Computed values

At the GGA-PBE level, NaCuO (space group I4/mmm) (+1% biaxial strain in the (001) plane) shows a calculated E_gap of 1.30 eV.
At the PET-MAD-S 1.6 (machine-learned potential) level, trigonal Ta5HfC6 (space group P-3m1, no. 164) shows a lowest zone-center optical phonon frequency (negative if imaginary) of 69.04 cm⁻¹.
According to GGA-PBEsol, rhombohedral TaNb2TiC3 (space group R3m, no. 160) (remark: doubtful: it includes the strain energy of another functional's geometry) has a heat of formation of -0.67 eV atom⁻¹.
At the GGA-PBE level, hcp Mg shows a D_calc of 1.771 g cm⁻³, a mean nearest-neighbour distance of 3.159 angstrom, a unit-cell parameter a of 3.206 angstrom, a lattice constant c of 5.120 angstrom and a mean Mg-site bond distance (CN = 12) of 3.182 angstrom. In experiments on it, the density is 1.74 g/cm³ (HCP, 298 K) and a = 3.209, c = 5.21 Å (298 K, phase in as-cast Y-containing Mg-Ni-Cu alloy, XRD Rietveld refinement).
According to GFN1-xTB (tight binding), rutile TiO2 (space group P42/mnm, no. 136) (-2% biaxial strain in the (001) plane) has an average electron effective mass of 1.08 m₀. As measured, unstrained TiO2 (anatase, I41/amd) has an electron mass of 1 m_e (approximate).
At the LAK level, HfSnO4 (space group R-3m) shows an average electron effective mass of 0.38 m₀.
According to LDA, Cu3Ti-type Cu3Sn (remark: doubtful) has a longest Cu bond length in the first coordination shell of 2.937 angstrom.
At the r²SCAN level, monoclinic ordered Sc0.75Ga0.25N (space group C2/m, no. 12) shows a calculated E_gap of 0.98 eV.